Computed values

crystal, space group, case, functional, remark, result
amorphous InGaO_x (In/Ga = 3/1), -, "O vacancy (charge +1; the missing O was bonded to 4 In; nearest metals In at 2.2 Å, In at 2.3 Å, In at 2.3 Å, In at 2.4 Å and In at 3.6 Å)", LAK on r²SCAN geometries, not checked against measurements; a learned potential made the glass; it may ionize in a larger cell; this form is never the stable one in HSE06, "rms EPR linewidth ΔB_rms (whole pattern, In, Ga and H hyperfine structure) 114.6 mT; rms width of the whole ESR spectrum from In, Ga and H hyperfine coupling with the dominant nucleus omitted 70.4 mT; participation ratio P of the spin distribution (~180-atom cell, whole cell = 1) 0.121"
rutile TiO2 with 1 Al for Ti and 1 interstitial H in 8 formula units, -, "lowest arrangement found, (101) film clamped to the lattice of MoO2, space group P1, the ideal rutile cell's axes", DFT (LDA), not checked against measurements; for one orientation of the dopants, "lattice constant a 4.673 Å; b lattice parameter 4.735 Å; lattice parameter c 2.885 Å; V per formula unit 31.87 Å³; maximum absolute deviation of the lattice angles α, β, γ from 90° 3.0 °"
the reaction CH3CO* + O* → CH2CO* + OH* on Ru(10-15), -, -, r²SCAN+rVV10//rev-vdW-DF2, the same calculation in rev-vdW-DF2 missed its lab check, activation barrier with respect to the separately adsorbed reactants 1.10 eV
"Si(100)-(2×1), with one Cl on each dimer atom", -, "etch step (*Si)2(*SiCl)SiCl + MeOH(g) → (*Si)2(*SiCl)Si(OCH3) + HCl(g) (MeOH replacing Cl), 1.18 nm² cell", transition-state theory on HSE06-D3(BJ)//r²SCAN+rVV10, r2SCAN+rVV10 missed its lab check on barriers, log10(r/s⁻¹) for barrier crossing per vacant site from the gas at 1 Torr and 25 °C -7.8; log10(r/s⁻¹) for barrier crossing per vacant site from the gas at 1 Torr and 250 °C -4.0; log10(r/s⁻¹) for barrier crossing per vacant site from the gas at 1 Torr and 600 °C -1.9; log10 of the rate constant in s⁻¹ for reaction from the adsorbed state at 25 °C -0.6; log10 of the rate constant in s⁻¹ for reaction from the adsorbed state at 250 °C 4.0
c-In2O3, -, "point defect N_O, charge -1, C1 symmetry, local vibrational mode: the only one, mainly a stretch of In-N", HSE06 at r²SCAN's lattice, "its lab check passed, but had no case like this", ν_harm 701 cm-1
Ni diffusion in the Σ9 symmetric tilt grain boundary of fcc Ag with (221) boundary plane and [1-10] tilt axis, -, -, RPBE, the same calculation in r2SCAN missed its lab check; may depend on the cell's width, activation energy in the easiest direction minus the bulk value -0.82 eV; activation energy of the triple product sδD_gb minus that of bulk diffusion (easiest direction) -0.85 eV
F/a-Al2O3 at 7.2 F atoms nm⁻², -, "Cl atom (in BCl2; bonded to B; Cl-B 1.84 Å) of reacted BCl3 (split into BCl2 (on O) and Cl (on Al)), adsorbate coverage of 0.90 per nm²", HSE06 ΔSCF on r²SCAN+rVV10 geometries, "its lab check passed, but had no case like this; one small patch, and a learned potential made the glass; the surface is metastable, as it has a lower form; other products may be lower", Cl 2p3/2 XPS peak position on a binding-energy scale zeroed at the adsorbate-free surface's vacuum level and calibrated with one measured line 206.04 eV
CH3CH2CHC adsorbed at the Al-terminated γ-TiAl(110) surface, -, -, RPBE//rev-vdW-DF2, the same calculation in rev-vdW-DF2 missed its lab check, reaction energy of formation from gaseous CH4 and gaseous H2 4.29 eV
"SiO2(101) (α-cristobalite, single SiOH: 4.9 nm⁻²)", -, "W atom (in C2H5F4W; bonded to 4 F and C, and to O of the surface) of the adsorbed product of the step O-WF5* + BEt3 → O-WEtF4* + BEt2F (earlier: WF6 binds at O-H and loses F as HF), adsorbate coverage of 0.61 per nm²", r²SCAN+rVV10, the product may have lower forms, shortest W–F bond length 1.84 Å; longest W–F bond length 1.91 Å; r(W-C) 2.12 Å; r(W_ads–O_surf) 1.83 Å; height above the topmost non-hydrogen atom of the adsorbate-free surface 1.9 Å
the gas-phase dissociative electron attachment e⁻ + AlH3(NH3) → AlH2(NH3)⁻ (as loosely held pieces) + H, -, -, PBE0-D3(BJ)//ωB97X-D3(BJ), not checked against measurements, 0 K thermochemical threshold energy 3.28 eV
a-InGaZnO4 obtained at a quenching rate of 270 K ps⁻¹, -, "O atom (bonded to 2 In and 2 Ga; 3.61 Å from the defect) at an O vacancy holding one H (charge +1; as H on metal; the missing O was bonded to 1 In and 2 Zn; nearest metals Zn at 1.8 Å, In at 2.2 Å, Zn at 2.3 Å, In at 2.8 Å and Ga at 3.1 Å)", HSE06 on r²SCAN geometries, such values missed their lab check; a learned potential made the glass; includes a lasting rearrangement of the glass, ¹⁷O quadrupolar coupling constant C_Q 1.81 MHz
CH3CH2CH2C(ads) → CH3CH2CHC(ads) + H(ads) on TiN(100) with mixed N/Ti termination, -, -, r²SCAN+rVV10//rev-vdW-DF2, not checked against measurements, energy of reaction with all species adsorbed separately 0.48 eV
Cl⁻ + NbFCl3 dissociation channel of isolated NbFCl4⁻, -, -, ωB97M-V//ωB97X-D3(BJ), not checked against measurements, energy of dissociation at 0 K 2.73 eV
elementary step SiFI₃* + * → SiFI₂* + I* on C54-TiSi₂(111) with Si termination, -, -, RPBE//rev-vdW-DF2, -, energy of the activated complex relative to the reactant in the gas phase 0.60 eV
gas-phase reaction AlH(CH3)2 → Al(CH3) + CH4, -, -, ωB97M(2)//PBE0-D3(BJ), not checked against measurements, 298 K enthalpy of reaction 99.8 kJ mol⁻¹
two-atom system of uncharged K and V in free space, -, "lowest potential curve found, separated-atom asymptote set to zero", scalar-relativistic MP2, not checked against measurements, E_int at R = 1.2 Å 34.83 eV; E_int at R = 1.3 Å 23.39 eV; E_int at R = 1.4 Å 16.09 eV; E_int at R = 1.5 Å 10.88 eV; E_int at R = 1.6 Å 7.349 eV; E_int at R = 1.8 Å 3.679 eV
"layered hexagonal AlN co-doped with 8.33 cat% Ca and 8.33 cat% Si, held flat", -, "lattice-matched in plane to wurtzite (0001), biaxially strained by -2%, one SQS supercell (Al40Ca4Si4N48)", r²SCAN+rVV10, -, V/N_cation 19.18 Å³; c/a ratio 1.519; mean in-plane stress (tensile positive) -44.2 GPa
YF3(010), -, "reaction YH2* + F* → Y vacancy + YH2F(g) at a top Y atom (originally bonded to 8 F), 1.66 nm^2 surface supercell", r²SCAN+rVV10, not checked against measurements, desorption energy (E_des) of the etch product 6.50 eV
pseudomorphic V/Hf(0001), -, 1 ML thick, r²SCAN+rVV10, the slab's magnetism may be an artefact, "vacuum level relative to the Fermi level 3.38 eV; d_min(first layer–Hf_sub) 2.76 Å; layer-resolved Hirshfeld spin moment per atom of the top layer, absolute value 2.55 Bohr magnetons; d-band centre of the outermost atomic layer, referenced to the Fermi energy 0.96 eV"
a 5-layer stack of WSe2 in AbA BcB AbA BcB CaC stacking, -, "sites lettered from the bottom, anions in capitals", optB86b-vdW, not checked against measurements, "interlayer gap d between layers 1 and 2 from the bottom, measured between facing atomic planes 3.196 Å; interlayer gap d between layers 2 and 3 from the bottom, measured between facing atomic planes 3.198 Å; interlayer gap d between layers 3 and 4 from the bottom, measured between facing atomic planes 3.198 Å; interlayer gap d between layers 4 and 5 from the bottom, measured between facing atomic planes 3.197 Å"
Hf(OMe)4 adsorbed on amorphous HfO2 with 6.7 OH per nm², -, "coverage 0.84 per nm², intact", r²SCAN+rVV10, "one small patch, and a learned potential made the glass", sum of the net atomic Bader charges over the adsorbate -0.02 e; vacuum-level change caused by the adsorbate -0.15 eV
beta-Si3N4, "P63/m, no. 176", "point defect Au_i, q = -1", DFT-r2SCAN, -, ⟨q_Bader⟩ over 3 Si atoms at 2.6 Å from the defect centre 3.03 e; ⟨q_Bader⟩ over 3 N atoms at 2.6 Å from the defect centre -2.28 e; ⟨q_Bader⟩ over 6 N atoms at 2.9 Å from the defect centre -2.30 e; ⟨q_Bader⟩ over 3 Si atoms at 3.1 Å from the defect centre 3.07 e; Bader partial charge q on one silicon atom lying 4.0 Å from the defect center 3.08 e; ⟨q_Bader⟩ over 3 N atoms at 4.4 Å from the defect centre -2.30 e
first transition state in the aqueous cleavage of the Si-N bond of Si(NH2)2F-NHSiH3 (a cluster model of silicon nitride) by acid hydrolysis with H3O⁺, -, "6 further explicit waters, etchant at 1 mol/L, associative path; at this point: Si-O forms", ωB97M-V/SMD//B3LYP-D4, -, Wiberg bond index of the Si–N bond to the leaving group 0.82; intrinsic atomic orbital (IAO) charge on the Si center 1.86 e; IAO charge q(N) of the leaving atom -1.20 e; Wiberg index of the developing Si···O bond 0.14
amorphous phase of In-Ga-Zn-O with 1:2:1 cation stoichiometry, -, "O atom (neighbours Ga at 1.87 Å (which has 5 O), Ga at 1.88 Å (5 O), Zn at 2.01 Å (5 O)), quenched structure 1, no defects, broadening of 1 eV, energy axis shifted so the ZnO peak matches experiment", r²SCAN with half a core hole, such values missed their lab check; a learned potential made the glass, oxygen K-edge XAS onset (0.25 Mb cross-section threshold) 531.75 eV; centre of gravity of the oxygen K-edge X-ray absorption spectrum over 528–548 eV 539.49 eV; O K-edge NEXAFS peak position (1st of 4) 533.8 eV; position of the 2nd of 4 oxygen K-edge absorption peaks 536.7 eV; O K-edge photoabsorption peak location (no. 3 of 4) 539.5 eV; O K-edge XAS peak position (4th of 4 peaks) 543.0 eV